Calculated properties

DFT-PBEsol run on α-cristobalite SiO2(101) slab bearing 4.9 single silanols (≡Si-OH) per square nanometer of surface, band of the Si-O stretch of O bonded to Mo and Si (mixed with the bend of OH bonded to Si; one mode per cell) at the reacting site before the step O-Mo(NMe2)3* → O-MoH(NMe2)2* + MeN=CH2 (earlier: Mo(NMe2)4 binds at O-H and loses NMe2 as HNMe2), A_cell = 1.6 nm² finished: average length of the stretching bonds = 1.607 angstrom